Calculated properties

r²SCAN gives In5GaN3As3 (P31m) an energy of formation of 0.0 eV per atom.
PBE predicts that Ge1 O6 Ti2 (C222) has an energy of formation of -2.6 eV per atom.
MACE-MPA-0 (machine-learned potential) gives Re3MoSb2S4 (Pm) an energy of formation of -0.3 eV per atom.
PBEsol gives Si2 Sn1 (I4₁/amd) an energy of formation of 0.1 eV per atom.
SevenNet-l3i5 (machine-learned potential) gives Sn2SeTe (R-3m) an energy of formation of -0.4 eV per atom.
r2SCAN+rVV10 predicts that PrSbTe (P4/nmm) (remark: doubtful: it includes the strain energy of another functional's geometry) has an energy of formation of -1.5 eV per atom.
LDA predicts that ordered TiS₁.₅Se₀.₅ (Cm) has an energy of formation of -1.3 eV per atom.
PET-OMAD-S (machine-learned potential) predicts that Pd8SnPb3Ge4 (Cm) has an energy of formation of -0.4 eV per atom.
PET-MAD-S 1.6+D3(BJ) (machine-learned potential) predicts that BiSb3Se3Te3 (Pm) has an energy of formation of -0.3 eV per atom.
PBEsol gives honeycomb Na₂IrO₃ (remark: doubtful: it includes the strain energy of another functional's geometry) an energy of formation of -1.2 eV per atom.
PBE+D3(BJ) gives a sheet of InSbTe3 (R3m) (1 layer) an energy of formation of -0.1 eV per atom.
PBEsol gives Ta2Ga3 (P4/m) an energy of formation of -0.2 eV per atom.
r²SCAN gives Au1 Li1 Sn2 (P-3m1) (remark: doubtful: it includes the strain energy of another functional's geometry) an energy of formation of -0.3 eV per atom.
PBEsol gives In1 Li3 Na1 O6 V1 (P1) an energy of formation of -2.1 eV per atom.
RPBE gives Ge2 Pt1 (Pnnm) (remark: doubtful: it includes the strain energy of another functional's geometry) an energy of formation of -0.2 eV per atom.
PBEsol predicts that Al4 Ga1 In1 N8 Y2 (C2/m) has an energy of formation of -1.0 eV per atom.
PBE predicts that B2 Ta3 (P4/mbm) has an energy of formation of -0.7 eV per atom.
PBE predicts that C1 Ta1 (P6₃mc) has an energy of formation of -0.1 eV per atom. Experimentally, C1 Ta1 (Fm-3m) has a formation enthalpy of -146.5 kJ/mol (298 K).
r²SCAN predicts that Ti2HfCN2 (Imm2) has an energy of formation of -1.7 eV per atom.
PET-OMat-S (machine-learned potential) predicts that Ag3 Li4 Na1 Se4 (P-43m) has an energy of formation of -0.8 eV per atom.
PBEsol gives N3 Ti2 Zr1 (Immm) (remark: doubtful: it includes the strain energy of another functional's geometry) an energy of formation of -1.9 eV per atom.
PET-MAD-S 1.6 (machine-learned potential) gives Mg2Sb3 (P-3m1) an energy of formation of -0.2 eV per atom.
WC predicts that a freestanding sheet of ordered W₀.₅Mo₀.₅Te₂ (remark: doubtful: it includes the strain energy of another functional's geometry) has an energy of formation of -0.2 eV per atom.
PBEsol predicts that Ge1 Ni1 Pt1 Si1 (Pmm2) has an energy of formation of -0.4 eV per atom.